[r²SCAN] ordered NbS₀.₅Se₀.₅Te (#156), P3m1-ordered, unlike-pair fraction 31% (remark: doubtful: it includes the strain energy of another functional's geometry): relative energy taking the P3m1 atomic ordering with 8% unlike-species pairs as zero = -1.171 meV per atom